Within r2SCAN molecular dynamics, the recoil ejection of Si(NH2) from the surface of NH2- and NH-containing a-Si3N4 in a rearranged atomic configuration (kick along the outward normal to the group Si(NH2) as a whole, which has 3 Si-N bonds to the surface and whose Si lies 2.25 Å below the highest atom, 1.16 nm² cell at 0 K, one trajectory after a recoil of 15.18 eV) (remark: a learned potential made the glass) is found to have an upward displacement of the Si(NH2) after 6.63 fs of 0.520 Å, an upward displacement of the Si(NH2) after 14.79 fs of 1.06 Å, an upward displacement of the Si(NH2) after 24.56 fs of 1.51 Å, an upward displacement of the Si(NH2) after 43.01 fs of 2.02 Å, an upward displacement of the Si(NH2) after 70.24 fs of 2.52 Å and an upward displacement of the Si(NH2) after 97.23 fs of 3.02 Å.